Computed values

crystal, case, method, remark, effective coordination number of Li, largest displacement of Li from its ideal site [Å], mean bond length of P [Å], shortest bond of P [Å], effective coordination number of P, largest displacement of P from its ideal site [Å]
rutile-type TiO2 with 3 P and 1 Li substituted on the Ti sublattice per 16-formula-unit cell, "space group P1, fully optimized lattice, most stable atomic arrangement found", r2SCAN+rVV10, not checked against measurements; the rutile cell can't hold a distortion that may lower it, 4.7, 0.29, 1.544, 1.518, 4, 0.81